As4La8PS3 in R-3m, no. 166 by r2SCAN+rVV10 => reflectance (450 nm) 29 %, reflectance (550 nm) 28 %, reflectance (633 nm) 25 %, reflectance (650 nm) 24 %
Hf3Si in Pm-3m, no. 221 by DFT (r2SCAN) => elastic constant (C11) 172 GPa, elastic constant (C12) 104 GPa, elastic constant (C44) 94.5 GPa
AuGd in Cmcm, no. 63 by DFT (r2SCAN) (remark: metallic, and in good metals electrons carry most of the heat) => bulk over shear modulus 3.61, longitudinal sound speed 3.12 km/s, transverse sound speed 1.40 km/s, mean sound speed 1.58 km/s, Debye temperature 162 K, minimum lattice thermal conductivity 0.39 W/(m K)
Ba3CuO6Pt in C2/c, no. 15 by r2SCAN+U => nearest neighbours (Cu–O) 2.00 Å, nearest neighbours (Pt–O) 2.04 Å, nearest neighbours (Ba–O) 2.60 Å
Br2FInMn in P4/mmm, no. 123 by r2SCAN+U+rVV10 => electron density of states mass 0.24 m_e, effective density of conduction states at 300 K 3e+18 per cm³, distance to the next conduction band of its spin 1.30 eV, hole mass 0.38 m_e, hole density of states mass 0.37 m_e, effective density of valence states at 300 K 5.6e+18 per cm³
B2CeFO4 in Pbca, no. 61 by r2SCAN+U => energy above hull 17 meV/atom, density 4.32 g/cm³
Be3(AsO4)2·2H2O in C2/c by DFT (r2SCAN) => electrons per atom (filled shells, O 2p) 5.0, band centre from the valence band top (filled shells, O 2p) -2.61 eV
BiSc5Si2 in I4/mcm, no. 140 by DFT (r2SCAN) => magnetisation 0.14 T, spin polarisation at Fermi level 55 %
ordered Hf0.5Ti0.5Pd2Al in P-6m2, no. 187 by DFT (r2SCAN) => absorption of a small sphere in water (400 to 700 nm) 15 μm²/μm³, absorption of a small sphere in water (700 to 1350 nm) 5.8 μm²/μm³
K4VBr6 in R-3c by r2SCAN+U+rVV10 => mean Bader charge (K) 0.85 e, mean Bader charge (V) 1.35 e, mean Bader charge (Br) -0.79 e
SrFe2Al10 in Cmcm by DFT (r2SCAN) => field gradient Vzz (Sr) -0.80 ×10²¹ V/m², field gradient's asymmetry (Sr) 0.65, quadrupole coupling size (Sr) 5.88 MHz, highest NQR line (Sr) 0.946 MHz, field gradient Vzz (Fe) -2.28 ×10²¹ V/m², field gradient's asymmetry (Fe) 0.96
AlCaIrSr in R3m, no. 160 by r2SCAN+rVV10 => resistivity times mean free path along worst axis 22.7 ×10⁻¹⁶ Ω m²
Al2PdPt2 in P4/mbm, no. 127 by DFT (r2SCAN) => states at Fermi level with spin-orbit coupling 0.26 per eV per atom
CuNiPt in Imm2, no. 44 by DFT (r2SCAN) => sizes of spin moments (with spin-orbit coupling, Ni) 0.91 μB, sizes of spin moments (with spin-orbit coupling, Pt) 0.23 μB, net spin moment (with spin-orbit coupling) 1.10 μB per formula unit
AgBiCl6K in C2, no. 5 by r2SCAN+rVV10 => field gradient Vzz (K) -0.183 ×10²¹ V/m², field gradient's asymmetry (K) 0.62, quadrupole coupling size (K) 0.266 MHz, highest NQR line (K) 0.141 MHz, field gradient Vzz (Ag) -8.66 ×10²¹ V/m², field gradient's asymmetry (Ag) 0.03
NSn3Zr5 in P63/mcm, no. 193 by DFT (r2SCAN) => mean interband ε2 from 800 to 2500 nm 24